Simulation summary

Calculations on cubic MnFe3N4 (No. 215) with DFT-r2SCAN yield a formation energy per atom of -0.22 eV atom⁻¹.
Calculations on CaCd3O4 (Cmmm) with DFT-r2SCAN yield a formation energy per atom of -1.76 eV atom⁻¹.
With HSEsol, we obtain for CsLuSe2 (P63/mmc) a formation energy per atom of -1.91 eV atom⁻¹.
Calculations on tetragonal Lu2RhIn8 (No. 123) with DFT-r2SCAN yield a formation energy per atom of -0.46 eV atom⁻¹.
With r2SCAN+rVV10, we obtain for tetragonal BeI2 (No. 122) (no spin) a formation energy per atom of -0.64 eV atom⁻¹. In the lab, BeI2 (phase not stated) shows a formation enthalpy of -192.5 kJ/mol (298.15 K).
Calculations on ErRh2Si (Pnma) with DFT-PBE yield a formation energy per atom of -1.01 eV atom⁻¹.
With DFT-PBEsol, we obtain for tetragonal Sc5FeGe2 (No. 140) a formation energy per atom of -0.60 eV atom⁻¹.
Calculations on tetragonal NaSrAgC4 (No. 107) with DFT-r2SCAN yield a formation energy per atom of 0.22 eV atom⁻¹.